DFT results

We ran ωB97M-V/SMD//B3LYP-D4 on the Si etch reaction in which HF2⁻(aq) accompanied by NH4⁺(aq) cleaves the Si-Si bond of the model cluster SiH(SiH3)(OH)-SiH3 (3 more waters included explicitly, 1 mol dm⁻³ etchant with its components already associated, proceeds associatively) (remark: this method missed its lab check) and found that its Gibbs energy of the reactant complex relative to the separated reactants (25 °C) is 23.1 kJ/mol, its Gibbs energy of the first transition state relative to the separated reactants (Si-F forms and 2 H transfers, 25 °C) is 57.6 kJ/mol, its Gibbs energy of the intermediate relative to the separated reactants (adduct, 25 °C) is 36.1 kJ/mol, its Gibbs energy of the second transition state relative to the separated reactants (Si-Si breaks and 3 H transfers, 25 °C) is 76.1 kJ/mol and its Gibbs energy of the product complex relative to the separated reactants (25 °C) is -104.3 kJ/mol.
When the band of the O-H stretch of OH bonded to Hf (one mode per cell) at the reacting site before the step O-H* + RuCp2 → O-Ru(C5H5)* + CpH on hydroxylated monoclinic HfO2(-111) with terminal and bridging OH densities of 2.3 and 2.3 nm⁻² respectively (1.3 nm² supercell) is calculated with rev-vdW-DF2, the mean length of the stretching bonds is 0.971 Å.
When a Xe atom (bonded to Si of the surface) of reacted XeF2 (split into Xe (on Si) and 2 × F (on Si)) on bare β-Si3N4(0001) (coverage 0.67 per nm²) is calculated with HSE06 ΔSCF on r2SCAN+rVV10 geometries (remark: not checked against measurements; the surface is metastable, as it has a lower form; other products may be lower; less sure, as electrons probably drifted into a level that the hole pulls down), the core-level Xe 3d5/2 binding-energy shift (relative to Xe bonded to 2 F in gaseous XeF2) is -2.92 eV.
When cleavage along a (001) plane doped with Hf at Mo sites in MoSi2 (I4/mmm) (C11b, Hf areal density 2.44 atoms/nm², i.e. 1 per 4 primitive cells of the cleavage plane, no net charge, cleavage between layers separated by 1.33 Å, symmetric Si termination) is calculated with DFT-r2SCAN, the traction (at a rigid opening of 0.25 Å) is 26.1 GPa, the traction (at a rigid opening of 0.45 Å) is 32.8 GPa, the traction (at a rigid opening of 0.57 Å) is 33.7 GPa, the traction (at a rigid opening of 0.65 Å) is 33.4 GPa, the traction (at a rigid opening of 0.9 Å) is 30.0 GPa and the traction (at a rigid opening of 1.4 Å) is 17.1 GPa.
When the reaction Cl* + H* → HCl(g) (recombinative desorption) at two bonded surface atoms (Ga-Cl and As-H) on GaAs(111)A-2×2, otherwise clean (surface cell area 1.66 nm²) is calculated with r2SCAN+rVV10 (remark: this method missed its lab check on barriers), the activation barrier is 1.12 eV and the reverse barrier (from the adsorbed products) is 0.27 eV.
We ran rev-vdW-DF2 on an ordered monolayer of the carboxylic acid C12H25NO2 (R-COOH → RCOO* + ½ H2, R = 11-aminoundecyl) on unmodified NiAl (110) surface (surface density 4.33 molecules per nm², 1 in each cell) (remark: not checked against measurements) and found that its reaction energy per molecule (from the uncoated surface and the gas, negative if favourable) is -2.51 eV, its reaction energy per area (from the uncoated surface and the gas, negative if favourable) is -10.9 eV/nm² and its work function of the uncoated surface is 4.90 eV.
We ran DFT-PBEsol on the O adatom on the (111) surface of Co (Fm-3m) (unreconstructed (332) vicinal face with 11.3 Å terraces, close-packed B ledges (triangular microfacets) decorated with one oxygen atom per 7.3 Å, each in an fcc hollow and attached to 2 edge-row and 1 terrace Co) (remark: not checked against measurements) and found that its energy relative to its best terrace site is -0.23 eV.
When the In_Zn defect in sphalerite ZnSe (+1 charge state, 1 × 10²⁰ defects per cm³, excluding phonon scattering by free carriers) is calculated with PBEsol (partly with r2SCAN force constants) + T-matrix and Boltzmann transport (remark: the same calculation in r2SCAN missed its lab check on dopants that give free carriers; the defect's scattering is probably a little low), the mean phonon-defect scattering rate (0.5 THz) is 0.023 ns⁻¹, the mean phonon-defect scattering rate (1 THz) is 0.69 ns⁻¹, the mean phonon-defect scattering rate (1.5 THz) is 14 ns⁻¹, the mean phonon-defect scattering rate (2 THz) is 33 ns⁻¹ and the mean phonon-defect scattering rate (3 THz) is 7.0 ns⁻¹.
We ran DFT-r2SCAN on a Ga atom (bonded to 4 O; 3.61 Å from the defect) at interstitial H (charge +1; as a hydroxyl; nearest metals Ga at 2.3 Å, Zn at 2.6 Å, Zn at 2.6 Å, Ga at 3.0 Å and Zn at 3.3 Å) in a-GaZnO (Ga:Zn = 2:1) (remark: not checked against measurements; a learned potential made the glass; without the cell's charged background, about 0.2 eV higher per unit of positive charge; with the core hole its sign may differ) and found that its initial-state Ga 1s binding-energy shift (relative to its element's mean in the defect-free film) is -0.08 eV and its initial-state Ga 1s binding-energy shift (relative to the same atom without the defect) is -0.07 eV.
When Ca on Al's site next to Ge on Al's site in wurtzite AlN (P63mc) (charge +1, spin 1/2, about C1 symmetry, nucleus: Ge with 4 N at 1.81 to 1.88 Å, part of the defect, 5.25 Å from the atom with the most spin) is calculated with DD-PBE0 on HSE06 geometries (remark: the isotropic part lacks core polarization), the isotropic ⁷³Ge hyperfine coupling a is -0.30 MHz and the axial ⁷³Ge hyperfine coupling b (A∥ = a + 2b) is -0.04 MHz.
When an O atom (bonded to 3 In and 1 Zn; 2.92 Å from the defect) at an O vacancy with two H 4.3 Å away (charge 0; as two H on metals; the missing O was bonded to 4 In; the metals nearest to the vacant site are In at 2.2 Å, In at 2.7 Å, In at 2.7 Å, In at 2.9 Å and Zn at 3.0 Å) in amorphous In-Zn oxide (In:Zn = 1:2) is calculated with DFT-r2SCAN (remark: not checked against measurements; a learned potential made the glass; includes a lasting rearrangement of the glass; with the core hole its sign may differ), the initial-state O 1s binding-energy shift (relative to its element's mean in the defect-free film) is 0.12 eV and the initial-state O 1s binding-energy shift (relative to the same atom without the defect) is 0.13 eV.
We ran r2SCAN-D4//ωB97X-D3(BJ) on the gas-phase dissociative ionization e⁻ + AsMe2(SiMe3) → AsMe(SiMe3)⁺ (rearranged) + CH3 + 2 e⁻ (remark: not checked against measurements) and found that its thermochemical threshold energy at 0 K is 9.65 eV.
When the etch step Cl2(g) → Cl (held as an anion, near the surface but with no covalent bond to it) + Cl (on 1 Se) (Cl2 breaking its Cl-Cl bond) on monolayer WSe2 (1.51 nm² supercell) is calculated with r2SCAN+rVV10, the change in the cell's outward dipole (at the transition state, from the surface before the step) is -0.88 e Å and the change in the cell's outward dipole (with the products adsorbed, from the surface before the step) is -0.79 e Å.
When the reaction SiH(NMe2)3 → SiH(NMe2)2* + NMe2* (dissociative adsorption) on bare Ge(100)-p(2×2), buckled-dimer reconstruction (surface cell area 1.28 nm²) is calculated with HSE06-D3(BJ)//r2SCAN+rVV10 (remark: r2SCAN+rVV10 missed its lab check on barriers; a higher saddle may lie on the way), the activation barrier (from the adsorbed state) is 0.98 eV, the transition-state energy (relative to the separated reactants) is -0.66 eV, the reverse barrier is 0.77 eV and the overall barrier (largest rise from any state to a later one) is 0.98 eV.
When interstitial H2 in an amorphous In–Ga–Zn oxide with atomic ratio In:Ga:Zn = 4:2:3 (void-adjacent site average) is calculated with HSE06 + transition-state theory with r2SCAN prefactors (remark: a learned potential made the glass; not checked against measurements), the log10 of the lowest-barrier hop's rate per second (charge 0, H2 moves to another place, at 100 °C) is -5.6, the log10 of the lowest-barrier hop's rate per second (charge 0, H2 moves to another place, at 250 °C) is -0.4 and the log10 of the lowest-barrier hop's rate per second (charge 0, H2 moves to another place, at 400 °C) is 2.5.
We ran r2SCAN+rVV10 on the reaction Te-O + NH3 → Te-NH2 + H-O of one molecule with one Te-O bond in a-TeO2 (at one 1.84 Å bond picked for a low transition state, with the attacked Te bonded to 4 O, and the leaving O to 1 Te) (remark: not checked against measurements; a learned potential made the glass) and found that its energy of the molecule beside the bond before it reacts (relative to the free gas and the empty glass) is 0.14 eV.
We ran LAK with a full core hole on r2SCAN geometries on an O atom (neighbours Zn at 1.93 Å (which has 4 O), Zn at 1.97 Å (4 O), In at 2.08 Å (5 O)) in a-InZnO (In:Zn = 1:5) (defect-free quenched configuration #1, spectral broadening 1 eV, measured ZnO peak used as the energy calibration standard) (remark: not checked against measurements; a learned potential made the glass) and found that its peak cross-section of the O K-edge absorption (1st of 3 peaks) is 1.07 Mb, its peak cross-section of the O K-edge absorption (2nd of 3 peaks) is 0.47 Mb and its peak cross-section of the O K-edge absorption (3rd of 3 peaks) is 0.46 Mb.
We ran LAK on r2SCAN geometries on an O atom (bonded to 2 In and 2 Zn; 2.42 Å from the defect) at an O vacancy with one H 2.7 Å away (charge -1; as H on metal; the missing O was bonded to 1 In, 1 Ga and 1 Zn; the metals nearest to the vacant site are In at 1.3 Å, Ga at 1.6 Å, Zn at 2.7 Å, In at 3.1 Å and Ga at 3.4 Å) in amorphous InGaZnO4 quenched at 270 K/ps (remark: such values missed their lab check; a learned potential made the glass; metals trap two of the electrons, and in HSE06 such forms are almost never as stable as charge +1) and found that its quadrupole coupling C_Q of ¹⁷O is 1.79 MHz.
When an ordered alloy with B substituting for 1 of 8 Ga atoms in GaN (P6_3mc) (wurtzite, charge-neutral Ga7BN8 supercell, space group P3m1) is calculated with DFT-PBEsol, the mean lattice constant a (of the host's cell) is 3.111 Å and the mean lattice constant c (of the host's cell) is 5.054 Å.
When the reaction Si* + 4 iPrOH(g) → Si vacancy holding 4 H + Si(OiPr)4(g) at a top Si atom (originally bonded to 4 O) on amorphous SiO2 with 1.4 free OH per nm² (1.45 nm² cell) is calculated with r2SCAN+rVV10 (remark: this method missed its lab check on which materials etch; a state may be metastable; another Si also takes a fifth neighbour, which the equation doesn't show; one patch of a glass that a learned potential made; the site is in a strained three-membered ring; the surface is metastable, as it has a lower form), the overall reaction energy per atom removed is -2.72 eV.
We ran ωB97M-V/C-PCM//B3LYP-D4 on the aqueous oxidation of the Ge-Si bond of Ge(SiH3)2(OH)-SiH3 (a cluster model of SiGe) by H2O2 (3 further explicit waters, etchant at 1 mol/L, a second alternative to the lowest path found, multistep oxidation) (remark: this method missed its lab check; ωB97M-V's barriers for Ge and SiGe are far above those from measured etch rates) and found that its Gibbs energy barrier at 25 °C (largest rise from the reactants or any minimum reached first) is 94.7 kJ/mol.
We ran RPBE//rev-vdW-DF2 on HCOOH* → CHOH* + O* on acac-precovered Ir(211) (1.6 acac/nm²) (1.82 nm² cell, acac: acetylacetonate) (remark: the layer has a lower arrangement that the search missed; counts from the reactant's rearranged layer; the top may be too high, as its layer is in a higher form than the reactant's; the search may have missed a lower arrangement of the layer) and found that its reverse activation barrier from the separately adsorbed products is 1.43 eV.
When HCO adsorbed on Al-terminated D023-ZrAl3(110) is calculated with RPBE//rev-vdW-DF2 (remark: the same calculation in rev-vdW-DF2 missed its lab check), the formation energy (against CH4(g), H2O(g) and H2(g)) is 1.86 eV.
When an O atom (bonded to 4 In; to 3 In without the defect; 3.51 Å from the defect) at an O vacancy (charge 0; the missing O was bonded to 3 In; nearest metals In at 1.5 Å, In at 2.3 Å, In at 2.8 Å, In at 3.8 Å and In at 3.9 Å) in amorphous 4:1:1 indium-gallium-zinc oxide is calculated with DFT-r2SCAN (remark: not checked against measurements; a learned potential made the glass; includes a lasting rearrangement of the glass; with the core hole its sign may differ), the initial-state O 1s binding-energy shift (relative to its element's mean in the defect-free film) is 0.06 eV and the initial-state O 1s binding-energy shift (relative to the same atom without the defect) is 0.32 eV.
When Ta migration by the vacancy mechanism in IrAl (Pm-3m) (on Ir's site, paired with a vacancy of Ir) is calculated with RPBE on r2SCAN geometries, the magnetic moment of Ta (at the transition state) is 0 μB.
When outward diffusive transport of nitrogen at the stepped (211)-oriented Rh surface (7 N* per cell, areal density 9.9 nm⁻², weakest-binding N emerging from its minimum-energy site ≤ 2.15 Å deep to its minimum-energy surface site, other N* staying adsorbed) is calculated with rev-vdW-DF2 (remark: not checked against measurements; a whole plane shifted sideways, so it may depend on the slab's size), the overall barrier (without zero-point energy) is 0.75 eV, the zero-point correction to the barrier is -0.03 eV and the rate prefactor (300 °C) is 8.9e+12 s⁻¹.
When the band of the O-H stretch of OH bonded to Si (one mode per cell) at the reacting site before the step O-H* + O-MoO2Cl* → (O)2MoO2* + HCl (earlier: MoO2Cl2 binds at O-H and loses Cl as HCl) on dimerized Si(100)-(2×1) slab with one Si–OH and one Si–H bond per dimer (all Si–OH on the same side of the row) (1.2 nm² supercell) is calculated with rev-vdW-DF2, the harmonic wavenumber is 3659 cm-1.
We ran DFT-HSE06 on the H_i–V_O complex in theta-Al2O3 (charge 0, spin 1/2, on the O site with 3 Al at a mean 1.79 Å, about Cs symmetry, nucleus: O with 3 Al at 1.76 to 1.86 Å, 1.76 Å from the atom with the most spin, mean of 2 alike) (remark: this charge is never the stable one) and found that its net p spin on the atom (in its PAW sphere) is 0.023 electrons.
We ran a collision-limit estimate on r2SCAN-D4//PBE0-D3(BJ) on the gas-phase reaction ZrCl3(OSiH3) → ZrCl2(OSiH3) + Cl (remark: not checked against measurements) and found that its log10 of an upper bound on the high-pressure rate constant in s⁻¹ (200 °C) is -36.4, its log10 of an upper bound on the high-pressure rate constant in s⁻¹ (300 °C) is -27.0 and its log10 of an upper bound on the high-pressure rate constant in s⁻¹ (400 °C) is -20.4.
We ran ωB97X-D3(BJ) on the ligand redistribution ScBr3(g) + GeH4(g) → ScHBr2(g) + GeH3Br(g) and found that its reaction entropy at 298 K and 1 bar is 29.9 J/(mol K) and its zero-point contribution to the reaction enthalpy is -3.8 kJ/mol.
When Ga-doped, O-deficient tetragonal Hf0.75Zr0.25O2 (P42/nmc) with Ga on 12.5% of cation sites and compensating vacancies on 3.12% of O sites (zero pressure, one Hf21Zr7Ga4O62 SQS) is calculated with r2SCAN+rVV10 (remark: not checked against measurements; the tetragonal cell is distorted, and is tetragonal only on average), the mean optical permittivity is 4.72.
When an O atom (bonded to 4 In; 2.79 Å from the defect) at interstitial H (charge -1; as a hydroxyl; nearest metals Zn at 2.5 Å, In at 2.7 Å, Zn at 2.7 Å, Zn at 2.8 Å and In at 3.1 Å) in amorphous 2:1:3 indium-gallium-zinc oxide is calculated with DFT-r2SCAN (remark: not checked against measurements; a learned potential made the glass; metals trap two of the electrons, and in HSE06 such forms are almost never as stable as charge +1; includes a lasting rearrangement of the glass; without the cell's charged background, about 0.2 eV higher per unit of positive charge; with the core hole its sign may differ), the initial-state O 1s binding-energy shift (relative to its element's mean in the defect-free film) is 0.55 eV and the initial-state O 1s binding-energy shift (relative to the same atom without the defect) is 0.39 eV.